With r²SCAN, we obtain for Hf5Sb3As (P63/mcm) a formation enthalpy of -0.67 eV atom⁻¹.
Calculations on silver ditungstate (Fd-3m, No. 227) with r2SCAN+U yield a formation enthalpy of -1.52 eV atom⁻¹.
With HSE06, we obtain for CaV2O4 (I41/amd) a formation enthalpy of -2.85 eV atom⁻¹.
Calculations on Zn4PS2I (I-4) with HSE06 yield a formation enthalpy of -0.68 eV atom⁻¹.
Calculations on Sc6AsTe7I7 (R32, No. 155) with r2SCAN+D4 yield a formation enthalpy of -1.25 eV atom⁻¹.
Calculations on Be27PoS26 (R3m) with r²SCAN yield a formation enthalpy of -1.11 eV atom⁻¹.
Calculations on Mg9Mo3O16 (P2, No. 3) with r2SCAN+U yield a formation enthalpy of -2.64 eV atom⁻¹.
Calculations on PdAlIrSiTe2 (P21/c, No. 14) with r2SCAN+rVV10 yield a formation enthalpy of -0.50 eV atom⁻¹.
Calculations on Nb4CH3S8 (R3m, No. 160) with vdW-DF3-opt2 yield a formation enthalpy of -0.89 eV atom⁻¹.
Calculations on TlRe2O8 (P-1) with r2SCAN+rVV10 yield a formation enthalpy of -1.55 eV atom⁻¹.
With r2SCAN+rVV10, we obtain for NaMg2Hf2Zr (P-6m2, No. 187) a formation enthalpy of 0.11 eV atom⁻¹.
With r²SCAN, we obtain for Sc3O (P63/mcm, No. 193) a formation enthalpy of -1.57 eV atom⁻¹.
Calculations on Cu6Sn4Si6P12S (I-43m, No. 217) with r2SCAN+rVV10 yield a formation enthalpy of -0.21 eV atom⁻¹.
Calculations on HfMo3O8 (P3m1) with HSE06 yield a formation enthalpy of -2.32 eV atom⁻¹.
With r2SCAN+rVV10, we obtain for Ca4AgAsSe2 (I4/mmm, No. 139) a formation enthalpy of -1.51 eV atom⁻¹.
Calculations on orthorhombic copper germanate with r2SCAN+U yield a formation enthalpy of -1.46 eV atom⁻¹.